First-principles data

Crystal & Symmetry & System & Method & Remark & Electron effective mass m* [m0] \\
\hline
Sn4S2TeSe & Pm & -2.4% biaxial strain in the (001) plane & mBJ & - & 0.34 \\
tetragonal HfO4Sn & I41md & external pressure of 15 GPa & r2SCAN & - & 0.37 \\
molybdenum disulfide & - & isolated sheet & non-SCC DFTB+LJ (tight binding) & - & 0.59 \\
orthorhombic titanium orthosilicate & Cmmm & +0.5% (010) biaxial strain & LDA & - & 0.78 \\
orthorhombic ordered Hf0.25Zr0.75O2 & Amm2 & [001], [010] shear strain component = +3.6% & PBEsol & - & 0.80 \\
monoclinic Ge2MgN4Sn & Cm & +2.4% biaxial (001) strain at constant perpendicular cell length & PBEsol & doubtful: the k-points may have missed a band edge, or a crossing of bands & 0.59 \\
hexagonal ordered YIn0.5Ga0.5S3 & P-6m2 & - & mBJ & - & 0.28 \\
tetragonal ordered Hf0.5Zr0.5O2 & P-4m2 & +3% [110] uniaxial strain & SCAN & - & 0.85 \\
trigonal HfO9Pb3Zr2 & P3m1 & +3% biaxial (0001) strain at constant perpendicular cell length & LAK & - & 0.41 \\
monoclinic Cs4P2S5 & Cm & - & LDA & - & 0.97 \\
orthorhombic ordered Hf0.25Zr0.25Ti0.5O2 & Cmm2 & - & r2SCAN & doubtful & 3.62 \\
SnGe5N8 & R-3m & -2.4% biaxial strain in the (11-20) plane & PBE+D3(BJ) & - & 0.27 \\